DFT results

diamond cubic Si (Fd-3m), substitutional Co, charge -1, spin 1, about Cs symmetry, nucleus: Si with 1 Co at 2.33 Å and 3 Si at 2.34 to 2.37 Å, 2.33 Å from the atom with the most spin by r²SCAN on HSE06 geometries -> Voronoi spin population of the atom -0.045 electrons